First-principles data

formula & symmetry & method & ΔH$_{f}$ [eV/atom] \\
\hline
Ta$_{5}$NbS$_{4}$ & Cmmm, No. 65 & rVV10 & -0.67 \\
CsGeO6I & P312 & DFT-PBEsol & -1.23 \\